First-principles data

## Ge3Si [P-4m2, no. 115], -2% biaxial strain parallel to (100)
GW (G0W0@PBE) results
remark: doubtful: the step to a band edge, which was taken from another method's bands, may not hold here
calculated bandgap energy: 0.5 eV

## Ge2SnTiO6 [Amm2]
PBE results
electron band mass: 0.66 m_0

## cadmium manganese telluride (CdMn3Te4) [P-3m1, no. 164], ferromagnetic configuration
PBE results
lattice parameter a: 4.239 Å
lattice constant c: 12.71 Å
calculated density: 6.614 g/cm³
average nearest-neighbour interatomic distance: 2.893 Å

## intermetallic LiAg2 [P-62m, no. 189], under uniaxial strain of -3.6% in the [1-100] direction, other dimensions fixed
RPBE results
strain energy per atom: 5.980 meV atom⁻¹
uniaxial stress (+ tensile, − compressive): -3.001 GPa

## copper chloride (CuCl) [P4/nmm, no. 129]
optB88-vdW results
remark: doubtful: it relaxed to a cell whose proportions differ from the given one's by over 8%
ΔH_f: -0.5 eV per atom
lab value: CuCl (F-43m): formation enthalpy -137.2 kJ/mol, or -0.711 eV/atom

## t-ZrO2, uniaxial strain ε = +3.6% along [110]
r2SCAN results
calculated lowest direct band-gap energy E_dir: 4.428 eV
lab value: ZrO2 (tetragonal, P42/nmc): smallest direct gap 5.87 eV (film, nanostructure, 5 nm layers in Al2O3 nanolaminate, Al2O3 absorption subtracted, optical transmission and reflection)

## gold antimonide (Au2Sb) [P4/nmm, no. 129]
r2SCAN results
D(E) averaged from about 0.2 eV below to about 0.2 eV above E_F: 0.425 states/eV per atom

## θ-TaN
PBEsol results
remark: without LO-TO splitting
ω_max(Γ): 554 cm^-1

## lead germanide (PbGe) [F-43m, no. 216]
r2SCAN results
volume per atom: 32 A^3/atom

## cubic LaAlO3 [Pm-3m], -2% uniaxial strain along [110]
PBE results
strain energy per atom: 4.728 meV atom⁻¹
uniaxial stress (+ tensile, − compressive): -6.924 GPa

## ruthenium bismuth iron oxide (RuBi2FeO6) [R3, no. 146]
PET-OMat-S (machine-learned potential) results
stiffness matrix element C44: 36.96 GPa
isotropic Poisson ratio (VRH): 0.355
longitudinal wave speed c_L in a polycrystal: 4.198 km/s
v_t (polycrystal): 1.989 km/s
Debye temperature (elastic): 281.7 K

## Li2NbBiO6 [R3]
SevenNet-l3i5 (machine-learned potential) results
remark: without LO-TO splitting
ω_max(Γ): 687 cm^-1